| formula | symmetry | system | theory | remark | result |
|---|---|---|---|---|---|
| pristine Pt(111) surface | - | reaction NMe2* → MeN=CH2* + H* (ligand's decomposition on a metal; following HNMe2 → NMe2* + H), 1.07 nm² supercell | rev-vdW-DF2//r2SCAN+rVV10 | not checked against measurements; its electronic state is in doubt | ΔE_rxn -0.51 eV |
| OOH adsorbed on the Ru(0001) surface precovered with 5.9 × 10^14 Cl atoms/cm² | - | supercell area of 1.02 nm² | rev-vdW-DF2 | an adsorbed state may be short-lived | minimum bond length from adsorbed-species oxygen to surface ruthenium 2.07 Å; r(O–O) within the adsorbate 1.51 Å; O–H bond distance in the adsorbate 0.99 Å |
| gas-phase abstraction Ru(CH2CHCH2)2(cod) + CH3 → Ru(cyclo[CH2CH2CHCHCH2CHCHCH])(CH2CHCH2)2 + CH4 | - | cod: 1,5-cyclooctadiene | transition-state theory with Eckart tunneling on r2SCAN-D4//ωB97X-D3(BJ) | not checked against measurements | log₁₀ of the second-order rate constant (cm³ molecule⁻¹ s⁻¹) in the infinite-pressure limit at 100 °C -15.0; log₁₀ of the second-order rate constant (cm³ molecule⁻¹ s⁻¹) in the infinite-pressure limit at 200 °C -14.6; log₁₀ of the second-order rate constant (cm³ molecule⁻¹ s⁻¹) in the infinite-pressure limit at 300 °C -14.3; log₁₀ of the second-order rate constant (cm³ molecule⁻¹ s⁻¹) in the infinite-pressure limit at 400 °C -14.1 |
| a single Au adatom on monolayer WS2 under 1.5% of biaxial tension | - | - | HSE06//r2SCAN+rVV10 | the same calculation in r2SCAN+rVV10 missed its lab check on barriers | E_d (hopping, easiest direction) 0.088 eV |
| N dangling bond (backed by two Si) with added CH3 near the interface of nitrided SiO2 on Si(001) | - | d_int = 2.0 Å (in a-SiO2, from interface #2) | r²SCAN | one site in one model; shallow levels aren't counted; a lower structure may be missing | single stable charge state over the full range of E_F in the Si gap 0.00 e |
| aminated m-HfO2(001) (3.8 μ-NH2 nm⁻², 3.8 μ-OH nm⁻²) | - | surface Hf atom (bonded to 5 O and N, and to O of the adsorbate; 1.2 Å below the adsorbate-free surface's top heavy atom) beside reacted CoCp(CO)2 (turned into C7H7CoNO2 (with NH2 from the slab, on Hf)), coverage 0.95 × 10¹⁴ cm⁻² | r2SCAN ΔSCF on r2SCAN+rVV10 geometries | its lab check passed, but had no case like this; the surface is metastable, as it has a lower form; other products may be lower; less sure, as electrons probably drifted into a level that the hole pulls down; less sure for a transition metal in a compound | Hf 4f7/2 binding energy shift relative to the substrate peak -0.14 eV; Hf 4f7/2 final-state shift vs. the substrate line 0.09 eV |
| single Ag adatom on monolayer h-BN under 1.5% of biaxial tension | - | - | r2SCAN+rVV10 | this method missed its lab check on metal adatoms | ΔE_ads from the free atom (negative = exothermic) -0.300 eV |
| gaseous Mo(NtBu)F2 | - | name: (tert-butylimido)difluoromolybdenum | G0W0@ωB97X-D3(BJ)//ωB97X-D3(BJ) | not checked against measurements | negative of the energy of occupied level 25 relative to vacuum, counted from the highest, degenerate levels grouped 34.9 eV |
| the gas-phase dissociation SeMe(tBu)⁺ → SeMe + tBu⁺ | - | - | ωB97M-V//ωB97X-D3(BJ) | not checked against measurements | dissociation energy D_0 1.12 eV |
| N2H4* → NH2NH* + H* on acac-precovered Ir(111) (1.9 acac/nm²) | - | 1.61 nm² cell, acac: acetylacetonate | RPBE//rev-vdW-DF2 | the clean surface's cell may differ in width | ΔE_TS relative to the clean surface (gas-phase reference for both) 0.27 eV |
| Cu | Fm-3m, no. 225 | random substitution of copper by iodine, 2.9 defects per 100 lattice sites | r2SCAN on PBEsol geometries | - | Fermi-level DOS per atom 0.28 states/(eV atom) |
| atomic O on the Co/Si-terminated CoSi2(110) surface | - | the most weakly bound atom of an adsorbed layer of 4.9 O atoms/nm² (4 per cell), with the others left on the surface, most stable site | rev-vdW-DF2 | - | signed vertical distance of O above the clean slab's top atoms 1.06 Å; distance between O and the closest Si atom 1.70 Å; minimum separation between this O and the remaining O adatoms 3.78 Å |
| amorphous indium gallium oxide with an atomic In:Ga ratio of 1:1 | - | O atom (bonded to 2 In and 1 Ga; 3.88 Å from the defect) at interstitial H (charge -1; as a hydroxyl; nearest metals Ga at 2.6 Å, In at 2.6 Å, In at 2.6 Å, Ga at 3.1 Å and In at 3.2 Å) | LAK on r2SCAN geometries | such values missed their lab check; a learned potential made the glass; it may ionize in a larger cell; metals trap two of the electrons, and in HSE06 such forms are almost never as stable as charge +1; includes a lasting rearrangement of the glass | ¹⁷O quadrupole coupling constant (C_Q) 4.17 MHz |
| wurtzite AlN | P63mc | Ga on Al's site next to Ge on Al's site, charge +1, atom: Ga with 4 N at 1.93 to 1.98 Å, part of the defect | PBEsol ΔSCF on r2SCAN geometries | such values missed their lab check, which had only other elements | Ga 2p core-level shift with respect to Ga_Al in the 0 charge state 0.55 eV |
| (101) face of alpha-cristobalite SiO2 carrying 4.9 hydroxyls per square nanometre as single silanols | - | N atom (bonded to 2 C and Al; accepting an H bond from O; one of 3 alike) of intact adsorbed Al(NEt2)3, coverage 0.61 × 10¹⁴ cm⁻² | HSE06 ΔSCF on r2SCAN+rVV10 geometries | its lab check passed, but had no case like this; at best metastable, as a reacted form is lower | N 1s binding energy (referenced to the vacuum level of the adsorbate-free surface, calibrated to one measured line) 403.09 eV |
| the aqueous cleavage of the Si-Cl bond of Si(SiH3)3-Cl (a cluster model of silicon after a halogen's etch) by water | - | 1 further explicit water, in pure water, direct path with no adduct | PBE0-D3(BJ)/SMD//B3LYP-D4 | this method missed its lab check; rough, as its top isn't a saddle; a lower path may exist | overall free-energy barrier ΔG‡ (25 °C, largest climb from the reactants or any earlier minimum) 88.4 kJ mol⁻¹; decadic logarithm of the Eyring–Polanyi rate per bond in s⁻¹ at 25 °C in neat water -2.7 |